{"compound": "SiH2Cl2/CoSi(100) (Co/Si termination, acac precoverage 2.6 × 10¹⁴ cm⁻²)", "system": "1.56 nm² cell, acac: acetylacetonate", "method": "rev-vdW-DF2", "remark": "it may split as it lands", "net QTAIM charge on the adsorbate [e]": -0.02, "change in surface work function after adsorption [eV]": 0.37, "highest harmonic vibrational frequency of the adsorbate [cm⁻¹]": 2281}
{"compound": "hexagonal GaN (P63mc) with Zr substituting for 2.78% of the Ga atoms (1.2×10²¹ cm⁻³)", "system": "periodic array of neutral dopants, at the undoped r2SCAN lattice, no spin-orbit coupling", "method": "LAK on r2SCAN geometries", "remark": "not checked against measurements", "E_F − E_C (undoped host with the same number of electrons in jellium) [eV]": 1.304}
{"compound": "bare α-Al2O3(1-102)", "system": "etch step *Al + *OH + HF(g) → *Al-F + H2O(g) (HF turning OH into H2O; once the site has reacted with 1 HF), 1.22 nm² cell", "method": "HSE06-D3(BJ)//r2SCAN+rVV10", "remark": "not checked against measurements; other bonds change too", "net energy change from separated reactants to separated products at the best site located [eV]": 0.13}
{"compound": "amorphous Si3N4 with 4.3 NH2 and 4.3 NH per nm²", "system": "etch step (*N)3SiF + HF(g) + HF(g) → (*N)2SiF2 + *NH + HF(g) (HF breaking the Si-N back bond, with a second HF as the proton's relay), at the Si that starts bonded to F at 1.61, N at 1.74, N at 1.74 and N at 1.75 Å, whose 1.74 Å bond breaks, 1.16 nm² cell", "method": "r2SCAN+rVV10", "remark": "this method missed its lab check on barriers; a barrierless path may exist; a higher saddle may lie on the way; a lower path may exist; its edge-sharing tetrahedra may be unusually reactive; one patch of a glass that a learned potential made; one site of one small amorphous model; the surface is metastable, as it has a lower form", "transition state energy E_TS referenced to the free reactants [eV]": 0.37, "E_a,rev (from adsorbed products) [eV]": 2.05}
{"compound": "isolated Sb adatom on graphene", "method": "transition-state theory on r2SCAN+rVV10", "remark": "this method missed its lab check on barriers; a barrier under about 0.01 eV isn't resolved; the prefactor is assumed, and may be tenfold off; only a scale, as the barrier is under 3 kT", "adatom hop rate per path along the easy diffusion direction at 25 °C [s⁻¹]": 6.2e+12, "adatom hop rate per path along the easy diffusion direction at 100 °C [s⁻¹]": 7.8e+12, "adatom hop rate per path along the easy diffusion direction at 250 °C [s⁻¹]": 1.1e+13, "adatom hop rate per path along the easy diffusion direction at 400 °C [s⁻¹]": 1.4e+13}
{"compound": "decomposition of adsorbed CHCCHCCHC to adsorbed CHCCHCCH and adsorbed atomic carbon on the Rh(100) surface", "method": "optB88-vdW//rev-vdW-DF2", "remark": "not checked against measurements", "energy of reaction with all species adsorbed separately [eV]": -0.20}
{"compound": "B substituting for Ta in amorphous Cu50Ta50", "system": "mean over sites", "method": "RPBE on r2SCAN geometries", "remark": "not checked against measurements; a learned potential made the glass; other atoms move most in some hops; some hops don't start from their lowest state; only 1 site gave a value; sites were chosen for an easy hop of the host's atom", "migration barrier into a neighboring Ta vacancy [eV]": 0.46}
{"compound": "zirconium disilicide", "space_group": "Cmcm, No. 63", "system": "C49 structure, axes c < a < b, in tension along [001], other stresses relaxed", "method": "r2SCAN", "transverse strain perpendicular to the loading direction and to [100] at 1% tensile strain [%]": -0.3, "transverse strain perpendicular to the loading direction and to [100] at 2.5% tensile strain [%]": -0.6, "transverse strain perpendicular to the loading direction and to [100] at 5% tensile strain [%]": -1.1, "transverse strain perpendicular to the loading direction and to [100] at 7.5% tensile strain [%]": -1.9}
{"compound": "uncovered monoclinic ZrO2 (001)", "system": "etch step CCl4(g) → CCl3 (near the surface, with no covalent bond to it) + Cl (on 2 Zr), where the CCl3 is held as a cation (CCl4 breaking its C-Cl bond), 1.07 nm² cell", "method": "r2SCAN+rVV10", "remark": "the saddle may be that of another motion; the surface is metastable, as it has a lower form", "zero-point energy contribution to the activation energy from the adsorbed state [eV]": 0.00, "zero-point vibrational energy correction to the TS energy, with separated reactants as the zero of energy [eV]": 0.01}
{"compound": "gaseous PtOF2", "system": "name: difluorooxoplatinum", "method": "binary-encounter-Bethe (BEB) theory on G0W0 levels//ωB97X-D3(BJ)", "remark": "not checked against measurements", "total cross section for ionization by electron impact at 12 eV [Å²]": 0.0203, "total cross section for ionization by electron impact at 15 eV [Å²]": 0.491, "total cross section for ionization by electron impact at 20 eV [Å²]": 2.17, "total cross section for ionization by electron impact at 30 eV [Å²]": 5.03, "total cross section for ionization by electron impact at 50 eV [Å²]": 7.85, "total cross section for ionization by electron impact at 70 eV [Å²]": 8.90}
{"compound": "hydroxylated m-HfO2(-111) with terminal and bridging OH coverages of 2.3 and 2.3 nm⁻²", "system": "adsorbed product of the step O-H* + SiH3(NSi2H6) → O-SiH3* + disilazane, coverage 0.76 per nm²", "method": "r2SCAN on r2SCAN+rVV10 geometries", "remark": "the product may have lower forms", "ΔVL on adsorption with respect to the adsorbate-free substrate [eV]": 0.22}
{"compound": "SiO2 on GaN(1-100)", "system": "N atom (bonded to 4 Ga at 1.92 to 1.99 Å; 3.3 Å from the defect's centre; 3.5 Å into the GaN from the interface) at an N vacancy (charge -1; 4.4 Å into the GaN from the interface) in a stack", "method": "HSE06", "remark": "one small model of the interface", "ground-state N partial charge from intrinsic atomic orbitals [e]": -0.86}
{"compound": "Si3Ge (P-4m2) with Sn on 1.04% of the Si sites (3.8×10²⁰ cm⁻³)", "system": "ordered alloy, periodic array of neutral dopants, site beside 2 Si and 2 Ge, at the undoped r2SCAN lattice, site symmetry mm2, no spin-orbit coupling", "method": "r2SCAN", "remark": "not checked against measurements; another form is close in energy, and other methods may prefer it", "number of itinerant carriers in the host bands per dopant": 0.00}
{"compound": "the reaction Ir(MeCp)(chd)* → Ir(chd)* + (MeCp)* on Ir(211) precovered with 7.7 O per nm²", "system": "1.82 nm² cell, chd: 1,3-cyclohexadiene", "method": "harmonic transition-state theory on r2SCAN+rVV10//rev-vdW-DF2", "remark": "the same calculation in rev-vdW-DF2 missed its lab check on clean surfaces' barriers; may be too fast, as any rise to the separated fragments isn't counted", "base-10 logarithm of the reaction probability per incident gas molecule at 300 °C, if not blocked by the layer": 0.0}
{"compound": "aluminum nitride", "system": "nearest-neighbor Sc(Al)–Sc(Al) pair, in its lowest form at each charge", "method": "HSE06", "remark": "not checked against measurements", "hydrostatic strain-induced shift in formation energy for charge state q = 0 at ΔV/V = -1.5% [meV]": 278, "hydrostatic strain-induced shift in formation energy for charge state q = 0 at ΔV/V = +1.5% [meV]": -271, "formation energy at -2% (001) biaxial strain relative to the unstrained crystal, q = 0 [meV]": 722, "formation energy at +2% (001) biaxial strain relative to the unstrained crystal, q = 0 [meV]": -751, "change in defect formation energy at -1% strain under uniaxial stress along [100] for charge state 0, most favorable orientation [meV]": 126, "change in defect formation energy at +1% strain under uniaxial stress along [100] for charge state 0, most favorable orientation [meV]": -138}
{"compound": "aluminum substituting for zirconium near the interface of amorphous ZrO2 on amorphous Al2O3", "system": "4.7 Å into the amorphous ZrO2 from interface 1, at a site bonded to 6 O", "method": "HISS", "remark": "one site in one model; a metastable level in HSE06; involves a charge at which the stack's own anions bond to each other; not converged with the cell's size; the same calculation in HSE06 missed its lab check", "thermodynamic transition level ε(+1/0) relative to the valence band maximum of amorphous ZrO2 [eV]": 1.95}
{"compound": "4H-silicon carbide", "system": "nearest-neighbor C(Si)–F(i) pair, on the hexagonal site of Si, net spin 0 μB at charge +1 and 1 μB at charge 0", "method": "HSE06", "remark": "one charge is never the lowest (negative U); such energies were too low in their lab check", "vertical emission energy for radiative electron capture at charge state +1 [eV]": 0.62, "vertical electron photoionization energy of the defect in charge state 0 [eV]": 1.85, "vertical emission energy for radiative capture of a hole by the defect in charge state 0 [eV]": 1.29, "vertical photoionization energy for hole emission from charge state +1 [eV]": 2.52}
{"compound": "sinoite (disilicon dinitride oxide)", "system": "nearest-neighbor Al(Si)–Al(Si) pair, in its lowest form at each charge", "method": "r2SCAN", "remark": "not checked against measurements", "relaxation volume (charge state -1, electron reservoir at the VBM) [Å3]": 15.3, "relaxation volume in charge state -1 with the Fermi level at the conduction band minimum [Å3]": 4.7}
{"compound": "(CH3)2NNH2/Mo(110) with 2.3 EtCp nm⁻² preadsorbed", "system": "1.75 nm² cell", "method": "rev-vdW-DF2", "net QTAIM charge on the adsorbate [e]": 0.01, "change in surface work function after adsorption [eV]": -0.22, "highest harmonic vibrational frequency of the adsorbate [cm⁻¹]": 3353}
{"compound": "CH3 adsorbed on Al-terminated RuAl(100) precovered with 2.5 Me-amd per nm²", "system": "1.61 nm² cell, Me-amd: N,N'-dimethylacetamidinate", "method": "r2SCAN+rVV10//rev-vdW-DF2", "remark": "the same calculation in rev-vdW-DF2 missed its lab check on clean surfaces; the clean surface's cell may differ in width", "adsorption energy relative to that on the clean surface (positive = destabilized) [eV]": -0.08}
{"compound": "diamond cubic Si", "space_group": "Fd-3m", "system": "Bi on Si's site next to Pt on Si's site, charge 0, spin 1/2, about Cs symmetry, nucleus: Pt with 3 Si at 2.31 to 2.33 Å and 1 Bi at 2.65 Å, part of the defect and with the most spin", "method": "DD-PBE0 on HSE06 geometries", "remark": "transition-metal guests' couplings missed their lab check; the ground state is unsure; much of the isotropic part may be the PAW potential's error; the orbital term is left out, and may be large", "isotropic hyperfine interaction a_iso with platinum-195 [MHz]": 1716}
{"compound": "interstitial H near the Si(001)/HfSiO4 interface", "system": "0.6 Å into the Si from interface 1, the upper (001) face of Si against HfSiO4, bonded to 1 O at charge +1, bonded to 2 Hf at charge -1", "method": "TASK", "remark": "one site in one model; shallow levels aren't counted; its depth differs with its charge", "energetically favored charge state with E_F at the VBM of silicon [e]": 1, "stable charge state with the Fermi level at the conduction band minimum of Si [e]": -1}
{"compound": "non-crystalline SiO2 of normal mass density from a bond-switching simulation", "system": "reaction Si-O + H2 → Si-H + H-O of one molecule with one Si-O bond, at one 1.64 Å bond picked for a low product, with the attacked Si bonded to 4 O, and the leaving O to 2 Si at an angle of 143° to the bond, in the product", "method": "r2SCAN+rVV10", "remark": "the glass is a bond-switching model", "Bader effective charge of the Si being attacked [e]": 3.12, "Bader charge of the leaving oxygen [e]": -1.47, "net Bader charge on the reacting molecule's attacking H [e]": -0.66, "QTAIM charge of the transferred H atom [e]": 0.66}
{"compound": "ZrSiO4", "space_group": "I41/amd", "system": "La on Zr's site next to La on Zr's site, charge -1, spin 1/2, about Cs symmetry, nucleus: La with 8 O at 2.27 to 2.49 Å, part of the defect, 2.39 Å from the atom with the most spin", "method": "HSE06", "remark": "the isotropic part lacks core polarization", "eigenvalue of the ¹³⁹La hyperfine interaction tensor with the smallest absolute value [MHz]": -47.5, "intermediate-magnitude principal value of the ¹³⁹La hyperfine tensor [MHz]": -51.3, "largest-magnitude principal value of the ¹³⁹La hyperfine tensor [MHz]": 60.3}